Computed values

Compound & Symmetry & Case & Functional & Remark & Result \\
\hline
wurtzite AlN & P63mc & Ge–B complex (GeAl–BAl), most favourable atomic arrangement for each defect charge & DD-r2SCAN & not checked against measurements & relaxation volume ΔV_rel of the -1 charge state, Fermi energy at the valence band edge 3.4 Å³; trace of the relaxation volume tensor for q = -1, E_F at the CBM -3.7 Å³; change in formation energy per unit tensile biaxial strain in the (001) plane for charge state -1 with the Fermi level at the valence band maximum -141 meV/%; strain derivative of the defect formation energy for uniaxial stress along [100] (tensile strain positive), charge state -1, E_F at the VBM, minimum over defect orientations -116 meV/%; formation energy change per unit tensile strain under [100] uniaxial stress, highest value over orientations, q = -1, E_F at the valence band maximum 82 meV/% \\
HfF4 (bulk) & C2/c & etch reaction HfF4(s) + 3 CH3OH(g) → HfF(OCH3)3(g) + 3 HF(g) & RPBE//r2SCAN+rVV10 & only r2SCAN+rVV10 has a lab check's verdict & overall ΔE per removed atom 1.96 eV \\
clean Si(001)-2×1 (4-dimer supercell) & - & reaction SiH3CH3(g) → SiH2CH3* + H* (dissociative adsorption) at the two atoms of one dimer (bare Si and bare Si), 1.18 nm² slab cell & r2SCAN+rVV10 & - & R(Si-Si) in the transition-state geometry, new bond 2.81 Å; transition-state interatomic distance of the H–Si bond made in the reaction 1.60 Å; TS bond length of the Si–H bond that is cleaved 1.74 Å; lower bound on the imaginary frequency of the transition state 144 cm-1 \\
the asymmetric 33.3° tilt grain boundary about [111], (-1 7 -6)/(-2 3 -1) in fcc Ir & - & - & r²SCAN & - & site-to-nucleus distance of the largest interstitial site 2.31 Å \\
amorphous In-Ga-Zn oxide (In:Ga:Zn = 3:1:2) & - & O atom (bonded to 3 In and 1 Ga; 3.81 Å from the defect) at interstitial H (charge +1; as a hydroxyl; nearest metals In at 2.6 Å, In at 2.6 Å, In at 2.7 Å, Ga at 2.8 Å and Ga at 2.9 Å) & r²SCAN & such values missed their lab check; a learned potential made the glass & C_Q (e²qQ/h) of ¹⁷O -3.40 MHz; quadrupolar asymmetry 0.22 \\
t-phase ZrO2 (P42/nmc) with 6.25% Al (cation-site basis) and 1.56% compensating O vacancies (O-site basis) & - & Zr30Al2O63 SQS supercell, one configuration, matched to the polar phase's (111) plane at +3% biaxial strain, own lowest-energy orientation & r2SCAN+rVV10 & the tetragonal cell is distorted, and is tetragonal only on average & Z*(Al), mean 3.22 e; Z*(Zr), mean 5.31 e; Z*(O), mean -2.63 e \\
amorphous TiO2 network & - & reaction Ti-O + H2O → Ti-OH + H-O of one molecule with one Ti-O bond, initial state with the molecule next to one 1.92 Å bond chosen for a low-lying saddle point, target Ti bound to 5 O, departing O bound to 3 Ti at 105° and 114° from the bond & r2SCAN+rVV10 & a learned potential made the glass; other bonds change too & q_Bader(attacked Ti) 2.31 e; Bader charge q(O) of the leaving atom -1.18 e; Bader charge of the molecule-derived O -1.30 e; net Bader charge on the transferring H 0.67 e \\
amorphous Si2N2O with 1.7 NH2, 3.4 OH and 3.4 NH per nm² & - & reaction O-H* + SnCl4 → O-SnCl3* + HCl, 1.18 nm² cell & optB88-vdW//r2SCAN+rVV10 & not checked against measurements; its edge-sharing tetrahedra may be unusually reactive; one patch of a glass that a learned potential made; the slab has a lower form & reaction energy with the products still adsorbed, referenced to the separated reactants -0.48 eV; reaction energy between isolated reactants and isolated products -0.22 eV; byproduct desorption energy, E_des 0.26 eV \\
amorphous SiOCN with 11% H (modelled as Si40O40N18C10H14) & - & one CO molecule & r2SCAN+rVV10 & not checked against measurements; the glass is a bond-switching model; for the intact gas, which may also react with the glass & incorporation energy at the lowest-energy site (relative to the isolated gas species, negative if bound, median of 5 supercells) -0.36 eV; dissolution energy at the most favorable site including zero-point energy (referenced to the free gas, negative for binding, median across 5 cells) -0.33 eV \\
V_Si near the interface of 4H-SiC with SiO2 on both polar c-plane faces & - & distance 3.2 Å into the 4H-SiC layer from interface 1, 4H-SiC Si-face (0001) / SiO2, site with 4 bonds to C & TASK & one site in one model; the same calculation in HSE06 missed its lab check & effective electron correlation energy, U_eff, of the defect in charge state -2 0.73 eV; effective electron correlation energy, U_eff, of the defect in charge state -3 0.53 eV \\
regular Hf-O bond near the a-HfO2/a-InGaZnO4 interface & - & 1.5 Å into the amorphous HfO2 from interface 2, total charge 0, reaction: Hf-O + H2 → Hf-H + H-O & r2SCAN + transition-state theory with a kT/h prefactor & one path at one site in one model; more than one step, with one saddle converged; not checked against measurements & decadic logarithm of the forward rate constant in 1/s, corrected for zero-point energy, at 125 °C 2.3; decadic logarithm of the forward rate constant in 1/s, corrected for zero-point energy, at 400 °C 6.9; zero-point-corrected log10 of the reverse reaction rate in s⁻¹ at 125 °C 8.6; zero-point-corrected log10 of the reverse reaction rate in s⁻¹ at 400 °C 10.6 \\
gas-phase dissociative ionization e⁻ + Zr(MeCp)(OMe) → Zr(OMe) + MeCp⁺ + 2 e⁻ & - & - & ωB97M-V//ωB97X-D3(BJ) & not checked against measurements; a ground state's spin is unsure & minimum energy thermochemically required for the reaction at 0 K 12.34 eV \\
[Cd(C2H4O7P2)(H2O)4]²⁻(aq) & - & distorted octahedral, singlet, ligand bound by 2 phosphoryl O, protonated at alcohol O; ligand, in any protonation state: 1-hydroxyethane-1,1-diphosphonate & B3LYP-D4/C-PCM with no outer waters & - & shortest bond length from Cd to the ligand's phosphoryl O 2.241 Å; longest bond length from Cd to the ligand's phosphoryl O 2.308 Å; minimum Cd–O(H2O) bond distance 2.340 Å; d_max(Cd–OH2) 2.450 Å \\
Ta3N5 & Cmcm & W-on-Ta substitution (WTa), 8f position, CN = 6 (N), average neighbour distance 2.09 Å & r2SCAN with HSE06 band edges & - & no-phonon line energy for hole trapping by the defect in charge state 0 2.12 eV; relaxation energy for hole capture in charge state 0 0.31 eV; mean phonon energy of the q → q + 1 hole-capture transition with q = 0 77 meV; lower limit on the Huang–Rhys factor for hole capture by a center of charge 0 4.1; classical hole capture barrier from the configuration coordinate diagram (initial charge 0) 2.62 eV; emission bandwidth at 300 K for hole capture by a center of charge 0 0.38 eV \\
gaseous Ta(O)H & - & name: hydridooxotantalum & ωB97M-V//ωB97X-D3(BJ) & the singlet is spin-contaminated, so the true gap may differ much; a ground state's spin is unsure & ΔE(triplet → singlet) excluding zero-point energy 0.02 eV \\
amorphous Si3N4 with 4.3 NH2 and 4.3 NH per nm² & - & reaction N-H* + MoO2Cl2 → N-MoO2Cl* + HCl at a full inhibitor layer of hexafluoroacetylacetone (enol) (bound by Hhfac + NH2* → C5HO2F6* + NH3; 1.7 per nm²), 1.16 nm² cell, gas at 10 Pa & transition-state theory on HSE06-D3(BJ)//r2SCAN+rVV10 & not checked against measurements; its edge-sharing tetrahedra may be unusually reactive; one patch of a glass that a learned potential made; the slab has a lower form; with estimated vibrations & Arrhenius activation energy of the reaction from the adsorbed state at 400 °C 0.87 eV; log10 of the rate constant from the adsorbed state in s⁻¹ at 400 °C 4.9; log10 of the backward rate constant (s⁻¹) at 400 °C 10.4; log10 γ (γ = reaction probability per collision) at 400 °C -9.2 \\
substitutional Al_Hf defect at the (100) 180° domain wall of Pca2_1 Hf0.5Zr0.5O2 & - & same tetragonal pattern in both domains, no polar-layer offset, cation species alternating by plane along [001], defect charge -1, site (0, 0, 0) of the nonpolar parent cell, wall area per defect 51 Å² & LDA on r2SCAN+rVV10 geometries & not checked against measurements; the two domains differ here, though by symmetry they shouldn't; uncorrected for its images' field, which can attract the wall & magnitude of the energy change of the defect from one domain to the other 0.031 eV \\
amorphous form of In2O3 & - & O atom (bonded to 3 In at 2.11 to 2.15 Å), pristine structure from quench run 4 & LAK on r2SCAN geometries & such values missed their lab check; a learned potential made the glass & C_Q (e²qQ/h) of ¹⁷O 5.09 MHz \\
IrCl(CO)3* + SiCl3* → Ir(CO)3* + SiCl4* on the Si-terminated IrSi(011) surface (b < a < c) & - & - & harmonic transition-state theory on RPBE//rev-vdW-DF2 & the surface itself rearranges; only an estimate, as no saddle converged & log10 of the forward rate coefficient in s⁻¹ per surface site at 200 °C, for unit coverages of the reactants -6.2; log10 of the forward rate coefficient in s⁻¹ per surface site at 300 °C, for unit coverages of the reactants -2.9; log10 of the forward rate coefficient in s⁻¹ per surface site at 400 °C, for unit coverages of the reactants -0.5; common logarithm of the rate constant of the back reaction in s⁻¹ per site, at 300 °C and unit coverages 2.7 \\
amorphous In-Ga-Zn oxide (In:Ga:Zn = 2:1:1) & - & H atom (neighbours In at 1.80 Å (which has 4 O); nearest O at 2.62 and 2.65 Å) at interstitial H (charge -1; as H on metal; nearest metals In at 1.8 Å, Ga at 2.4 Å, In at 2.6 Å, In at 3.2 Å and Zn at 3.4 Å) & HSE06 on r2SCAN geometries & such values missed their lab check, which had only other elements; a learned potential made the glass; usually not the lowest form at this charge; includes a lasting rearrangement of the glass & ²H quadrupole coupling constant C_Q 0.053 MHz; quadrupolar asymmetry 0.09 \\
CH3O adsorbed on Mo(110) precovered with 6.2 Br per nm² & - & 1.12 nm² cell & rev-vdW-DF2 & - & net atoms-in-molecules (AIM) charge of the adsorbate -0.60 e; work function shift upon adsorption -0.23 eV; highest-frequency harmonic mode of the adsorbate 3017 cm-1 \\
amorphous HfO2 with F (rearranged, 3.3 O replaced per nm², 2 F added per O removed) & - & removal of one surface atom as HfF4(g), lateral cell area of 1.20 nm² & rev-vdW-DF2//r2SCAN+rVV10 & not checked against measurements; a rebuilt layer, which a real surface needn't reach; an upper bound; one patch of a glass that a learned potential made; the slab may be too thin & removal energy at the easiest site found, with any ligands taken from the surface 2.58 eV \\
SiO2(101) surface (α-cristobalite) bearing 4.9 OH/nm² as single silanols & - & reaction O-SiH2(NEt2)* → O-SiH2(NHEt)* + CH2=CH2 (alkene elimination; following O-H* + SiH2(NEt2)2 → O-SiH2(NEt2)* + HNEt2; the grafted Si is bonded to one O of the surface), 1.63 nm² slab cell & transition-state theory on ωB97M-V//r2SCAN+rVV10 & not checked against measurements & lg(k/s⁻¹) at 100 °C -16.5; lg(k/s⁻¹) at 200 °C -10.3; lg(k/s⁻¹) at 300 °C -6.2; lg(k/s⁻¹) at 400 °C -3.4 \\
substitutional H on an O site in amorphous indium gallium oxide (In/Ga = 1/5) & - & mean of the values at the individual sites & HSE06 + transition-state theory with r2SCAN prefactors & a learned potential made the glass; not checked against measurements & log10 of the hop rate (s⁻¹) for the lowest-barrier jump of metal-bound H to form a hydroxyl, charge state +1, 100 °C -3.5; log10 of the hop rate (s⁻¹) for the lowest-barrier jump of metal-bound H to form a hydroxyl, charge state +1, 250 °C 1.3; log10 of the hop rate (s⁻¹) for the lowest-barrier jump of metal-bound H to form a hydroxyl, charge state +1, 400 °C 4.0 \\
Li2PtGa & F-43m & averaged over orientations, single crystal with fully diffuse surfaces & RPBE + a Boltzmann size-effect model & not checked against measurements; its bulk resistivity comes from a calculation that missed its lab check & electrical resistivity as a 5 nm thin film at 295 K 18.3 μΩ·cm; electrical resistivity as a 10 nm thin film at 295 K 14.0 μΩ·cm; electrical resistivity as a 20 nm thin film at 295 K 11.8 μΩ·cm; electrical resistivity as a 50 nm thin film at 295 K 10.5 μΩ·cm \\
bare tungsten(110) & - & reaction HfI4 → HfI3* + I* at a full inhibitor layer of (dimethylamino)trimethylsilane (bound by SiMe3(NMe2) → SiC5H14N* + ½ H2; 2.0 per nm²), lateral cell area: 1.48 nm² & r2SCAN+rVV10 & the inhibitors move aside, over an unknown barrier & Bader charge of the reacting Hf atom at the transition state 1.47 e; Bader charge of the reacting I atom at the transition state -0.46 e \\
Mg-doped layered hexagonal ZnO (33.3% of cation sites, layers held flat) & - & pinned to the wurtzite polymorph's (0001) surface mesh, biaxial in-plane strain of -3%, cation disorder from a single Zn32Mg16O48 SQS & HSE06 on r2SCAN+rVV10 geometries & this method missed its lab check & calculated VBM–CBM gap (counting any defect levels) 3.09 eV \\
gas-phase reaction Te(OiPr)2 → Te(OH)(OiPr) + propene & - & - & r2SCAN-D4//PBE0-D3(BJ) & not checked against measurements & reaction enthalpy at 298 K 73.4 kJ/mol \\
ScCp2Cl adsorbed on Sc/Si-terminated ScSi(010) (axes c < a < b) & - & - & optB88-vdW//rev-vdW-DF2 & the same calculation in rev-vdW-DF2 missed its lab check on binding energies & free energy of adsorption with harmonic vibrational contributions at 200 °C and 10 Pa -1.17 eV; free energy of adsorption with harmonic vibrational contributions at 300 °C and 10 Pa -0.88 eV; free energy of adsorption with harmonic vibrational contributions at 400 °C and 10 Pa -0.59 eV \\
2H-WS2:As (P63/mmc, [As] = 7.7×10²⁰ cm⁻³, 2.08% of S sites) & - & bulk layered host at its undoped r2SCAN+rVV10 lattice constants, regularly spaced neutral dopants, without spin-orbit effects & HSE06 on r2SCAN+rVV10 geometries & not checked against measurements & energy of the conduction valley at 0.25 of the way from K to H relative to the band edge (undoped host) 0.122 eV; change on doping in the energy of the conduction valley at 0.25 of the way from K to H relative to the band edge 0.010 eV \\
F on O's site in a stack of monoclinic ZrO2(010) between TiN(001) electrodes & - & 2.0 Å from the electrode's outer plane at interface 1, at a site bonded to 1 Ti + 2 Zr, 9.2×10¹³ per cm² & LAK & one site in one model; not checked against measurements & formation energy with the electron reservoir at the electrode Fermi level and F2 and O2 molecules as the atomic reservoirs 0.57 eV \\
reaction NFBr⁺(g) → NF⁺(g) + Br(g) & - & - & ωB97M-V//ωB97X-D3(BJ) & not checked against measurements & ΔE_diss(0 K) 3.22 eV \\